Simulation summary

SrZr3O (Cmcm) by r²SCAN -> average volume per atom 24.3 Å3/atom
BaZnInPb2 (I4mm) by r²SCAN -> shear elastic modulus 13 GPa, Young's modulus E 36 GPa
SrAcRh (Pmmn) by rev-vdW-DF2 -> interlayer slip barrier per unit area 16.22 meV/Å², interlayer sliding barrier (at the harder gap if there are two) 16.22 meV/Å²
Hf6N5 (C2/m) by r²SCAN -> E_form -1.74 eV per atom
La2Rh3Al5 (Ibam), (011) face by r²SCAN -> work function 3.61 eV
Sc3SiS2 (Immm), (105) face by r²SCAN -> work function 3.24 eV
ZrPdCu (P4/nmm) by r2SCAN+rVV10 -> incompressibility 153 GPa
Bi2Ge3O9 (P63/m) by r²SCAN -> net magnetization 0.00 μB/atom
Mo2BeB (Amm2) by r²SCAN -> net magnetization 0.00 μB/atom
MgZr2N (R-3m), (0001) face by learned potential, on a structure that it relaxed and DFT didn't -> E_ads of CO (MLIP energy and geometry, no DFT relaxation) -2.53 eV
BaGa2Se2S2 (Cccm) by r2SCAN+rVV10 -> shear elastic modulus 19 GPa, Young's modulus E 47 GPa
AgBiTe (C2/m), (201) face by r2SCAN+rVV10 (remark: perhaps lowered by a distortion) -> surface energy per unit area 0.36 J/m²